## beta-Si₃N₄, (C(N) + C(N)) complex, charge 0, on the N site with 3 Si at 1.73 Å, atom: N with 3 Si at 1.70 to 1.72 Å, 2.8 Å from the defect
r2SCAN results
Bader charge of N (ground state): -2.31 e
change in the Bader charge of N (from the perfect crystal): 0.00 e